| Crystal | Symmetry | Case | Functional | Result |
|---|---|---|---|---|
| CdInSbTe | Pmn21 | (010) surface | r2SCAN+rVV10 | surface formation energy 0.36 J/m2 |
| YGa31O48 | No. 1 | - | r2SCANh | theoretical SOC-corrected band gap 4.19 eV; density 6.65 g/cm³; E_hull (compound itself excluded from the hull) 97 meV per atom |